{"compound": "4H polytype of SiC containing 10^17.8 Al dopant atoms/cm³ after growth at 1500 °C with anion share 1", "method": "HSE06 defect energies in mass action", "remark": "an upper limit", "compensating charge density (log10 of the value in cm⁻³)": 12}
{"compound": "ZnTe, doped with 10^17.5 cm⁻³ P and 10^17.5 cm⁻³ S, grown at 700 °C with anion share 0.5", "method": "VASP (PBEsol)", "remark": "an upper limit", "compensating charge density (log10 of the value in cm⁻³)": 12}
{"compound": "Ge, doped with 10^20.41 cm⁻³ Ga, grown at 550 °C", "method": "Our DFT code (r2SCAN)", "remark": "an upper limit", "compensating charge density (log10 of the value in cm⁻³)": 12}
{"compound": "WS2, doped with 10^20.43 cm⁻³ Nb, grown at 1100 °C with anion share 1", "method": "VASP (PBEsol with hybrid band edges)", "remark": "an upper limit", "compensating charge density (log10 of the value in cm⁻³)": 12}
{"compound": "diamond (C), doped with 10^19 cm⁻³ B, grown at 1500 °C", "method": "Our DFT code (r2SCAN)", "remark": "an upper limit", "compensating charge density (log10 of the value in cm⁻³)": 12}
{"compound": "SnS, doped with 10^18.68 cm⁻³ Na, grown at 340 °C with anion share 1", "method": "Our DFT code (r2SCAN)", "remark": "an upper limit", "compensating charge density (log10 of the value in cm⁻³)": 12}
{"compound": "WSe2, doped with 10^20.6 cm⁻³ Nb, grown at 1100 °C with anion share 0.5", "method": "HSE06 defect energies in mass action", "remark": "an upper limit", "compensating charge density (log10 of the value in cm⁻³)": 12}
{"compound": "SnSe:Na (N_Na = 10^18.83 cm⁻³, T_growth = 370 °C, anion share = 1)", "method": "Our DFT code (r2SCAN)", "remark": "an upper limit", "compensating charge density (log10 of the value in cm⁻³)": 12}